Calculated properties

## NiIr2 (P-3m1)
DFT (r2SCAN) results
theoretical energy gap: 0.00 eV

## rhombohedral KInC2O6 (R-3), under biaxial strain of +1.6% in the (0001) plane, other dimensions fixed
hybrid DFT (HSE06) results
theoretical energy gap: 5.24 eV

## tetragonal Y2MgAl (P4/mmm)
hybrid DFT (HSE06) results
theoretical energy gap: 0.00 eV

## tetragonal CaGaP (P4/nmm)
hybrid DFT (HSE06) results
theoretical energy gap: 0.00 eV

## tetragonal ordered CdS0.75Se0.25 (P-4m2)
DD-RSH-CAM results
theoretical energy gap: 2.40 eV

## tetragonal Ti2RuZn (P4/mmm), -1% axial strain in the [001] direction
rev-vdW-DF2 results
theoretical energy gap: 0.00 eV

## monoclinic ScInGa2N4 (P2/m), under uniaxial strain of +3% in the [001] direction, other dimensions fixed
rev-vdW-DF2 results
theoretical energy gap: 0.63 eV

## monoclinic MgCd4Te2S3 (Cm)
hybrid DFT (HSE06) results
theoretical energy gap: 1.63 eV

## In5As4Sb (I-4m2)
HSE12 results
theoretical energy gap: 0.46 eV

## tetragonal La2RhNiB2N2 (P-4m2)
HISS+SOC results
theoretical energy gap: 0.00 eV

## orthorhombic Mn7S3Te4 (Imm2)
r²SCAN+rVV10 results
remark: not the ground state
theoretical energy gap: 0.23 eV

## trigonal RbHgAlF6 (P312), in the unit cell of RbHgGaF6
hybrid DFT (HSE06) results
theoretical energy gap: 5.19 eV